We ran r2SCAN+rVV10 on barium-doped HfO2, monoclinic P21/c polymorph, 3.12% cation-site substitution, 1.56% of O sites vacant as compensation (clamped to the polar phase's (001) plane at -3% biaxial strain, in its own lowest orientation, one quasi-random Hf31BaO63 cell) and found that its volume per cation site is 33.10 Å³ and its mean in-plane stress (positive if tensile) is -14.1 GPa.
When one Al atom on free-standing graphene with a divacancy whose 4 rim atoms are replaced by N and O in turn is calculated with rev-vdW-DF2 on r2SCAN+rVV10 geometries (remark: the same calculation in r2SCAN+rVV10 missed its lab check), the binding energy (at its deepest site, against the free atom, positive if bound) is 3.45 eV and the energy relative to an adatom on the pristine sheet (at its deepest site) is -2.31 eV.
We ran DD-RSH-CAM on interstitial B (B(i)) in cubic AlP and found that its distance from the B atom to its nearest neighbour, P (charge +3) is 1.96 Å, its distance from the B atom to its nearest neighbour, P (charge +2) is 2.03 Å, its distance from the B atom to its nearest neighbour, P (charge +1) is 1.73 Å, its distance from the B atom to its nearest neighbour, P (charge 0) is 2.04 Å and its distance from the B atom to its nearest neighbour, P (charge -1) is 1.82 Å.
We ran PBE0-D3(BJ)//ωB97X-D3(BJ) on the gas-phase dissociative electron attachment e⁻ + CrOF → CrF + O⁻ (remark: not checked against measurements) and found that its thermochemical threshold energy at 0 K is 3.43 eV.
When AlH2Cp adsorbed on Al-terminated θ-CuAl2(001) is calculated with detailed balance with unit sticking on r2SCAN+rVV10//rev-vdW-DF2 (remark: the same calculation in rev-vdW-DF2 missed its lab check on binding energies), the log10 of the desorption rate constant in s⁻¹ (200 °C) is -3.3, the log10 of the desorption rate constant in s⁻¹ (300 °C) is 0.3 and the log10 of the desorption rate constant in s⁻¹ (400 °C) is 2.8.
We ran rev-vdW-DF2 on H-H bond scission in adsorbed H2 to give 2 H* on Ir(111) precovered by 6.8 I nm⁻² (1.03 nm² cell) (remark: this method missed its lab check on clean surfaces' barriers; getting through the layer probably has a higher barrier; no saddle was found on the path) and found that its energy of the proposed path's top above the separately adsorbed products is 0.20 eV and its energy of the proposed path's top relative to the gas-phase reactant is 0.17 eV.
When a single Cl adatom on a MoS2 monolayer is calculated with PBEsol (remark: not checked against measurements), the adsorption energy from the free atom (negative if bound) is -1.025 eV.
We ran DD-RSH-CAM on O at a substitutional site (O(Ge)) in diamond-cubic Ge (space group No. 227) (remark: an unsure finite-size correction; spin-orbit coupling matters here, and is left out; a less sure level; this method missed its lab check) and found that its transition level above valence band (0/-1) is 0.18 eV and its transition level below conduction band (0/-1) is 0.54 eV. Measurements on Ge (Fd-3m) find a defect level above the valence band of 0.3 eV (for O, acceptor (0/-), substitutional).
We ran DD-PBE0 on HSE06 geometries on a vacancy on the In sublattice adjacent to a Ga-on-In substitution (V(In)–Ga(In)) in bixbyite In2O3 (charge 0, spin 1/2, on the In site with 6 O at a mean 2.19 Å and the In site with 6 O at a mean 2.19 Å, about C1 symmetry, nucleus: O with 1 O at 1.31 Å and 2 In at 2.45 to 2.49 Å, with the most spin) (remark: the sign means little, as η is near 1) and found that its quadrupole coupling eQVzz/h of ¹⁷O is -14.0 MHz.
When the reaction SiCl3I* → SiCl2I* + Cl* on Si-terminated hexagonal MoSi2(10-11) is calculated with rev-vdW-DF2 (remark: the surface itself rearranges), the Si-Cl distance in the transition state (breaking bond) is 2.35 Å, the magnitude of the transition state's imaginary frequency (rigid slab) is 82 cm-1, the net Bader charge on the adsorbate in the transition state is -0.41 e and the zero-point correction to the forward barrier is -0.03 eV.
We ran r2SCAN+rVV10 on an O atom (in O4Ru; bonded to Ru, and to Si of the surface) of reacted RuO4 (turned into CH3O4Ru (with CH3 from the slab, on Si)) on α-cristobalite SiO2(101) slab terminated by 2.4 Me3SiO and 2.4 OH groups per nm² of surface (coverage 0.61 per nm²) (remark: one of several forms of this termination; other products may be lower) and found that its bond length O-Ru is 1.87 Å, its bond length O-Si (to the surface) is 1.66 Å and its height above the adsorbate-free surface's top heavy atom is -1.1 Å.
When a polar o-phase (Pca21) HfO2 (101) film with 4 layers of metal ions and vacuum on both sides (polar axis c, 1×2 cell, with 1 × (O²⁻ added on the positive face and O²⁻ taken off on the negative face) per 73 Å² cell) is calculated with one-shot HSE06 on r2SCAN+rVV10 orbitals and geometries (remark: this method missed its lab check; it may have no barrier to the lower form; only metastable; the k-mesh can miss a band edge), the ionisation energy (from the bulk band edge, polarization's positive face) is 7.78 eV and the ionisation energy (from the bulk band edge, polarization's negative face) is 7.80 eV.
When amorphous indium zinc oxide (In:Zn = 2:1 in atomic ratio) with interstitial oxygen (at a site where it rests at charge 0 as a peroxide ion, with O bonded to In at 2.18 Å, In at 2.28 Å, In at 2.38 Å, In at 2.59 Å, and O bonded to In at 2.23 Å, In at 2.33 Å, In at 2.49 Å, Fermi level at the conduction band minimum, against ½O2) is calculated with DD-PBE0 (remark: a learned potential made the glass; not checked against measurements, and a related check on crystals missed; a single hole may be bound too weakly; one site in one model; a lower form of another sort isn't counted), the formation energy (charge -1) is 0.51 eV.
We ran HSE06//r2SCAN+rVV10 on the removal of one surface atom as H2O(g) on HCl/hydroxylated β-Ga2O3(010) (HCl coverage 2.9 nm⁻², initial terminal OH 5.8 nm⁻², initial bridging OH 5.8 nm⁻²) (1.37 nm² cell) (remark: not checked against measurements; an upper bound) and found that its removal energy (at the easiest site found, with any ligands taken from the surface) is 0.34 eV.
When the BCC Ta asymmetric tilt GB (Σ3, GB planes (55-4)/(-1-18), tilt axis [1-10]) is calculated with r2SCAN (remark: not checked against measurements), the work of separation is 5.10 J/m².
We ran LC-ωPBE-D3(BJ)/SMD//B3LYP-D4 on the aqueous reaction H3PO4 + H12N4O2Si4 (SMILES O[Si]1(O)N[SiH2]N[SiH2]N[SiH2]N1) → Si(OH)2(OP(O)(OH)2)(NHSiH2NHSiH2NHSiH2NH2) (undissociated molecules at 1 mol/L in pure water, no explicit solvent) (remark: checked against only a few measurements) and found that its Gibbs energy of reaction at 25 °C is -57.5 kJ/mol.
We ran transition-state theory on r2SCAN+rVV10 on the reaction N-Ta(NtBu)(NEt2)2* + NH3 → N-Ta(NtBu)(NH2)(NEt2)* + HNEt2 (co-reactant's ligand exchange; following N-H* + Ta(NtBu)(NEt2)3 → N-Ta(NtBu)(NEt2)2* + HNEt2; the grafted Ta is bonded to one NH of the surface) on β-Si3N4(0001) with 6.0 NH2 and 6.0 NH per nm² (1.50 nm² cell) (remark: this method missed its lab check on barriers) and found that its log10 of the rate of crossing the barrier in s⁻¹ (from the gas at 1 Torr, per free site, 100 °C) is -3.5, its log10 of the rate of crossing the barrier in s⁻¹ (from the gas at 1 Torr, per free site, 200 °C) is -2.3, its log10 of the rate of crossing the barrier in s⁻¹ (from the gas at 1 Torr, per free site, 300 °C) is -1.5, its log10 of the rate of crossing the barrier in s⁻¹ (from the gas at 1 Torr, per free site, 400 °C) is -0.9, its log10 of the rate constant of crossing the barrier in s⁻¹ (from the adsorbed state, 100 °C) is 1.1 and its log10 of the rate constant of crossing the barrier in s⁻¹ (from the adsorbed state, 200 °C) is 3.7.
When the Σ35 (513)[11-2] symmetric tilt grain boundary in L12 Al3Sc is calculated with PBEsol + Landauer transport (remark: the same calculation in r2SCAN missed its lab check on pure metals' clean boundaries), the specific resistance is 1.96 fΩ m², the mean electron reflection probability is 53.0 % and the Landauer conductance per area is 0.2698 ×10¹⁵ S/m².
When initially bare W(110), after adsorbing 7.1 H per nm² (0.85 nm² cell) is calculated with r2SCAN+rVV10 (remark: from a provisional projection), the mean ICOHP of the intact back bonds to W before the modification (surface W bonded to 1 H of the added atoms) is -2.60 eV and the mean ICOHP of the intact back bonds to W after the modification (surface W bonded to 1 H of the added atoms) is -2.53 eV.
When HO2⁻ oxidation of the germanium–hydrogen bond of Ge(GeH3)F2-H, a cluster representing germanium, in aqueous medium (3 further explicit waters, etchant at 1 mol/L, multistep oxidation) is calculated with ωB97M-V/SMD//B3LYP-D4 (remark: this method missed its lab check; probably too high, as this functional overestimates saddles with a long O-O bond; ωB97M-V's barriers for Ge and SiGe are far above those from measured etch rates), the Gibbs energy barrier at 25 °C (largest rise from the reactants or any minimum reached first, even off the path) is 124.8 kJ/mol, the log10 of the Eyring rate per bond in s⁻¹ (25 °C, 1 mol/L of etchant) is -9.1 and the log10 of the second-order Eyring rate constant per bond in L mol⁻¹ s⁻¹ (25 °C, dilute limit) is -2.2.
When an O atom (bonded to 2 In and 1 Ga; 3.28 Å from the defect) at an O vacancy (charge +2; the missing O was bonded to 1 In, 1 Ga and 1 Zn; nearest metals In at 1.9 Å, Zn at 2.0 Å, Ga at 2.5 Å, Ga at 3.1 Å and Ga at 3.3 Å) in amorphous InGaZnO4 (cooled at 270 K/ps) is calculated with r2SCAN (remark: such values missed their lab check; a learned potential made the glass), the quadrupole coupling C_Q of ¹⁷O is -4.67 MHz and the field-gradient asymmetry η is 0.88.
When an O vacancy in amorphous In-Zn oxide (In:Zn = 1:2) (mean over sites) is calculated with HISS + transition-state theory with r2SCAN prefactors (remark: a learned potential made the glass; not checked against measurements), the log10 of the lowest-barrier hop's rate per second (charge +2, the vacancy moves, at 100 °C) is 6.6, the log10 of the lowest-barrier hop's rate per second (charge +2, the vacancy moves, at 250 °C) is 8.5 and the log10 of the lowest-barrier hop's rate per second (charge +2, the vacancy moves, at 400 °C) is 9.5.
We ran LAK on r2SCAN geometries on an O atom (bonded to 2 In, 1 Ga and 1 Zn at 1.87 to 2.26 Å) in amorphous In-Ga-Zn oxide (In:Ga:Zn = 2:1:1) (defect-free, quenched sample 3) (remark: such values missed their lab check; a learned potential made the glass) and found that its quadrupole coupling C_Q of ¹⁷O is 2.26 MHz.
When the breakup of the free negative ion WOBr⁻ into WBr and O⁻ fragments is calculated with ωB97M-V//ωB97X-D3(BJ) (remark: not checked against measurements; a ground state's spin is unsure), the dissociation energy at 0 K is 7.95 eV.
We ran r2SCAN on Si3Ge in the P-4m2 structure with 2.08% substitution of Ge by Al (2.5×10²⁰ cm⁻³) (ordered alloy, periodic array of neutral dopants, at the undoped r2SCAN lattice, no spin-orbit coupling) (remark: not checked against measurements) and found that its Fermi level below the valence band edge (undoped host with as many holes in rigid bands) is 0.147 eV and its density of states at the Fermi level (undoped host with as many holes in rigid bands) is 2.9e+21 per eV per cm³.
We ran rev-vdW-DF2 on r2SCAN+rVV10 geometries on one Ne atom in a-Al2O3 (at one cell's bottleneck, in a ring of 5 Al and 5 O atoms, centred 1.81 Å from the nearest atom of the undisturbed glass, closest contact Ne to Al 2.17 Å) (remark: not checked against measurements; a learned potential made the glass; bonds of the glass change) and found that its barrier to permeation (highest point of the easiest path through the glass, relative to the free gas) is 3.42 eV and its barrier to diffusion (highest point of the easiest path through the glass, relative to the lowest site) is 3.25 eV.
We ran optB88-vdW//rev-vdW-DF2 on a (210)-oriented RuSi surface (space group No. 221) (outer planes as cut: Si/Ru/Si/Ru at depths of 0.0/0.7/1.3/2.0 Å) (remark: not checked against measurements) and found that its work function is 4.78 eV.
When a surface Al atom (bonded to 6 Ru and 4 Al, and to Al of the adsorbate; 0.1 Å below the adsorbate-free surface's top heavy atom) beside intact adsorbed AlMe3 on clean RuAl(110) surface (coverage 1.00 per nm²) is calculated with r2SCAN ΔSCF on r2SCAN+rVV10 geometries (remark: its lab check passed, but had no case like this; its calibration, in a metal, may not carry over), the core-level Al 2p3/2 binding energy (from the Fermi level, calibrated to one measured line) is 71.72 eV.
We ran CCSD(T)//ωB97X-D3(BJ) on the gas-phase ion-pair formation e⁻ + YMe2(OH) → YMe(OH)⁺ + CH3⁻ + e⁻ (remark: not checked against measurements) and found that its thermochemical threshold energy at 0 K is 8.46 eV.
We ran harmonic transition-state theory on rev-vdW-DF2 on the reaction Ti(CH3)2(Cp)* → Ti(CH3)2* + (Cp)* on Si-terminated C49-TiSi2(021) (axes a < c < b) (remark: this method missed its lab check on barriers; a bond is so stretched that an adsorbate may be little more than its pieces) and found that its log10 of the backward rate constant in s⁻¹ (300 °C, per site at unit coverages) is 3.2.
We ran r2SCAN ΔSCF on a Zr atom (bonded to 7 O at 1.99 to 2.79 Å; bonded to the added O; 3.6 Å into the amorphous ZrO2 from the electrode's outer plane) at interstitial O (1.7 Å into the amorphous ZrO2 from the electrode's outer plane) in a stack of a-ZrO2 between two TiN(001) contacts (5.2 extra O/nm²) (remark: atoms' shifts narrowly missed their lab check; one small model of the interface; includes a wider rearrangement of the stack; atoms move off their sites; the shift's zero is unsure by a few tenths of an eV) and found that its core-level Zr 3d binding-energy shift (relative to the mean line 3 to 5.5 Å from the metal in the amorphous ZrO2 without the defect) is -0.52 eV.
When ordered Y-for-Ga substitution (1 per 8 Ga sites) in GaAs (space group No. 216) (neutral Ga7YAs8 cell of symmetry F-43m, in tension along [111], other stresses relaxed) is calculated with r2SCAN, the strain energy (at 1% tensile strain) is 0.7 meV/atom, the strain energy (at 2.5% tensile strain) is 4.1 meV/atom, the strain energy (at 5% tensile strain) is 16.5 meV/atom, the strain energy (at 7.5% tensile strain) is 36.4 meV/atom, the strain energy (at 10% tensile strain) is 62.3 meV/atom and the strain energy (at 12.5% tensile strain) is 91.6 meV/atom.